Computed values

crystal & space group & method & result \\
\hline
Nb3VMo4 & Pmmm & r²SCAN & niobium 4d occupation number per atom 4.2; DOS-weighted average of E − EF over occupied Nb 4d states -2.17 eV; vanadium 3d occupation number per atom 3.8; DOS-weighted average of E − EF over occupied V 3d states -1.48 eV; molybdenum 4d occupation number per atom 5.3; DOS-weighted average of E − EF over occupied Mo 4d states -2.05 eV \\
K2GaI5 & I4mm & r2SCAN+rVV10 & potassium 3p occupation number per atom 6.0; K 3p-band center vs. VBM (occupied states) -13.61 eV; gallium 4s occupation number per atom 1.1; Ga 4s-band center vs. VBM (occupied states) -6.68 eV; gallium 4p occupation number per atom 1.8; iodine 5p occupation number per atom 5.4 \\
V3Mo2Fe & P4/mmm & r²SCAN & vanadium 3d occupation number per atom 3.9; DOS-weighted average of E − EF over occupied V 3d states -1.90 eV; molybdenum 4d occupation number per atom 5.4; DOS-weighted average of E − EF over occupied Mo 4d states -2.33 eV; iron 3d occupation number per atom 6.7; DOS-weighted average of E − EF over occupied Fe 3d states -2.87 eV \\
Rb2HfCl4F2 & C2/m & r2SCAN+rVV10 & fluorine 2p occupation number per atom 5.6; F 2p-band center vs. VBM (occupied states) -2.86 eV \\
Ca2Pt4Ge3 & Cmce & r²SCAN & platinum 5d occupation number per atom 9.1; DOS-weighted average of E − EF over occupied Pt 5d states -3.78 eV; germanium 4s occupation number per atom 1.5; DOS-weighted average of E − EF over occupied Ge 4s states -9.31 eV; germanium 4p occupation number per atom 3.0; DOS-weighted average of E − EF over occupied Ge 4p states -4.15 eV \\
ScNiIn & Pmma & r²SCAN & indium 5p occupation number per atom 2.5; DOS-weighted average of E − EF over occupied In 5p states -2.76 eV \\
Li3Pm2ErS6 & C2/m & r²SCAN & promethium 5d occupation number per atom 1.8; erbium 5d occupation number per atom 1.8; sulfur 3p occupation number per atom 4.9; S 3p-band center vs. VBM (occupied states) -1.71 eV \\
YbAlB4 & Cmmm & r²SCAN & boron 2p occupation number per atom 2.5; DOS-weighted average of E − EF over occupied B 2p states -4.45 eV \\
C10H12CdN10O4S2 & P21/c & r2SCAN+rVV10 & cadmium 4d occupation number per atom 10; Cd 4d-band center vs. VBM (occupied states) -6.78 eV; carbon 2p occupation number per atom 2.4; C 2p-band center vs. VBM (occupied states) -5.42 eV; oxygen 2p occupation number per atom 4.6; O 2p-band center vs. VBM (occupied states) -4.47 eV \\
ordered Cu3Sn0.5Ge0.5 & P-6m2 & r²SCAN & germanium 4s occupation number per atom 1.6; DOS-weighted average of E − EF over occupied Ge 4s states -8.85 eV; germanium 4p occupation number per atom 3.4; DOS-weighted average of E − EF over occupied Ge 4p states -4.01 eV \\
Cu6Fe2SnS8 & P-4m2 & r²SCAN & tin 5p occupation number per atom 2.0; sulfur 3p occupation number per atom 4.8; S 3p-band center vs. VBM (occupied states) -4.37 eV \\
TmPdIn & P-62m & r²SCAN & indium 5p occupation number per atom 2.3; DOS-weighted average of E − EF over occupied In 5p states -2.50 eV \\
Ag7Zn5In & Imm2 & r²SCAN & indium 5p occupation number per atom 2.8; DOS-weighted average of E − EF over occupied In 5p states -2.87 eV \\
Ti3BiN & Cmcm & r²SCAN & nitrogen 2p occupation number per atom 4.1; DOS-weighted average of E − EF over occupied N 2p states -5.59 eV \\
ZrSnSe3S & Pmn21 & r2SCAN+rVV10 & sulfur 3p occupation number per atom 4.6; DOS-weighted average of E − EF over occupied S 3p states -2.59 eV \\
Sr3Fe2MoO9 & P-3m1 & r2SCAN+U & iron 3d occupation number per atom 5.7; Fe 3d-band center vs. VBM (occupied states) -5.09 eV; molybdenum 4d occupation number per atom 3.3; Mo 4d-band center vs. VBM (occupied states) -4.79 eV; oxygen 2p occupation number per atom 5.1; O 2p-band center vs. VBM (occupied states) -2.44 eV \\
LiAcAgGe2 & I-4m2 & r²SCAN & actinium 6d occupation number per atom 2.2; DOS-weighted average of E − EF over occupied Ac 6d states -2.72 eV; actinium 5f occupation number per atom 0.4; DOS-weighted average of E − EF over occupied Ac 5f states -3.21 eV; silver 4d occupation number per atom 9.7; DOS-weighted average of E − EF over occupied Ag 4d states -5.17 eV \\
Hf2TiAl3 & P63/mmc & r²SCAN & hafnium 5d occupation number per atom 3.0; DOS-weighted average of E − EF over occupied Hf 5d states -1.68 eV; titanium 3d occupation number per atom 2.9; DOS-weighted average of E − EF over occupied Ti 3d states -1.42 eV; aluminum 3p occupation number per atom 2.4; DOS-weighted average of E − EF over occupied Al 3p states -3.20 eV \\
CrNbTe4 & P2/m & r2SCAN+rVV10 & tellurium 5p occupation number per atom 4.3; DOS-weighted average of E − EF over occupied Te 5p states -2.95 eV \\
RaPbTeO6 & P312 & r²SCAN & lead 6s occupation number per atom 0.9; Pb 6s-band center vs. VBM (occupied states) -6.64 eV; lead 6p occupation number per atom 0.9; Pb 6p-band center vs. VBM (occupied states) -3.17 eV; tellurium 5s occupation number per atom 0.7; Te 5s-band center vs. VBM (occupied states) -9.03 eV \\
KGdBeSe3 & Cmcm & r2SCAN+rVV10 & potassium 3p occupation number per atom 6.0; K 3p-band center vs. VBM (occupied states) -13.19 eV; gadolinium 5d occupation number per atom 1.8; gadolinium 4f occupation number per atom 7.1; Gd 4f-band center vs. VBM (occupied states) -4.24 eV; selenium 4p occupation number per atom 4.7 \\
CsThS2F & P21/m & r2SCAN+rVV10 & sulfur 3p occupation number per atom 4.7; S 3p-band center vs. VBM (occupied states) -0.86 eV; fluorine 2p occupation number per atom 5.5; F 2p-band center vs. VBM (occupied states) -4.08 eV \\
TiNbPt2 & P4/mmm & r²SCAN & titanium 3d occupation number per atom 2.8; DOS-weighted average of E − EF over occupied Ti 3d states -2.14 eV; niobium 4d occupation number per atom 4.2; DOS-weighted average of E − EF over occupied Nb 4d states -2.55 eV; platinum 5d occupation number per atom 8.8; DOS-weighted average of E − EF over occupied Pt 5d states -4.19 eV \\
SrBiO3 & R-3 & r²SCAN & bismuth 6s occupation number per atom 1.4; Bi 6s-band center vs. VBM (occupied states) -8.87 eV; bismuth 6p occupation number per atom 1.2; Bi 6p-band center vs. VBM (occupied states) -4.54 eV; oxygen 2p occupation number per atom 5.1; O 2p-band center vs. VBM (occupied states) -2.73 eV \\